First-principles data

MACE-MPA-0 (machine-learned potential) gives Ni7Ga3 in C2/m a formation energy of -0.32 eV/atom.
DFT-PBEsol gives In2STe2 in Imm2 a bulk modulus of 22 GPa.
MACE-MPA-0 (machine-learned potential) gives TiTa₇ in P4/mmm, no. 123 a formation energy of 0.03 eV/atom.
DFT (r2SCAN) gives TiNiAl₆ in C2/m, no. 12 (C2/m configuration, 83% heteroatomic pairs) a density of states within about 0.4 eV of the Fermi level of 0.408 states/eV per atom and an energy relative to the C2/m order with 50% unlike pairs of 5.534 meV/atom.